With DFT (r2SCAN), we obtain for LiNO₃ (R-3c) a lowest optical-branch frequency at the BZ center (negative for an imaginary mode) of 137.7 1/cm, an average ε_∞ of 2.560, a long-wavelength index of refraction (isotropic average) of 1.600 and an extraordinary minus ordinary refractive index of -0.265. In the lab, it shows a refractive index of 1.435 (at 589 nm, along c).
With rev-vdW-DF2, we obtain for HfTe2 (P-3m1) (-1% biaxial strain in the (0001) plane) a lowest optical-branch frequency at the BZ center (negative for an imaginary mode) of 93.57 1/cm.
Calculations on SrMg2N2 (P-3m1) (-2.4% biaxial strain in the (0001) plane) with DFT (PBE) yield a lowest optical-branch frequency at the BZ center (negative for an imaginary mode) of 131.8 1/cm, an average ε_∞ of 6.135 and a long-wavelength index of refraction (isotropic average) of 2.477.
Calculations on ordered Cd₀.₈Zn₀.₂S (Imm2) with DFT (PBE) yield a lowest optical-branch frequency at the BZ center (negative for an imaginary mode) of 42.67 1/cm.
With PET-OMat-S (machine-learned potential), we obtain for a two-dimensional crystal of AlScO₃ a lowest optical-branch frequency at the BZ center (negative for an imaginary mode) of 64.08 1/cm.
Calculations on NaBi (P4/mmm) with PBE+D3 yield a lowest optical-branch frequency at the BZ center (negative for an imaginary mode) of 96.13 1/cm.
Calculations on PbZr₃Hf₂ (P-6m2) with PET-OMat-S (machine-learned potential) yield a lowest optical-branch frequency at the BZ center (negative for an imaginary mode) of 34.62 1/cm.
Calculations on osbornite (TiN) (uniaxially strained by +1% along [001], zero transverse strain) with DFT (LDA) yield a lowest optical-branch frequency at the BZ center (negative for an imaginary mode) of 520.1 1/cm.
With r2SCAN+D3(BJ), we obtain for rock-salt LiCl (Fm-3m) (+2% biaxial strain in the (001) plane) (remark: doubtful) a lowest optical-branch frequency at the BZ center (negative for an imaginary mode) of 156.8 1/cm.
With DFT (PBEsol), we obtain for InGe₂NbO₆ (P4/mmm) a lowest optical-branch frequency at the BZ center (negative for an imaginary mode) of -298.1 1/cm.
With DFT (PBE), we obtain for ordered In₀.₆Al₀.₄P (R3m) a lowest optical-branch frequency at the BZ center (negative for an imaginary mode) of 42.32 1/cm.
With DFT (r2SCAN), we obtain for ordered HgTe₀.₂₅Se₀.₇₅ (P-43m) a lowest optical-branch frequency at the BZ center (negative for an imaginary mode) of 15.89 1/cm.